C in P63/mmc, graphitic structure, in tension along [2-1-10], other stresses relaxed / r²SCAN+rVV10 / distance between the C-C neighbours that the load stretches most (at 12.5% tensile strain): 1.542 Å / distance between the C-C neighbours that the load stretches most (at 15% tensile strain): 1.571 Å / distance between the C-C neighbours that the load stretches most (at 17.5% tensile strain): 1.601 Å / distance between the C-C neighbours that the load stretches most (at 18.8% tensile strain): 1.616 Å / distance between the C-C neighbours that the load stretches most (at 19.4% tensile strain): 1.623 Å / distance between the C-C neighbours that the load stretches most (at 20% tensile strain): 1.631 Å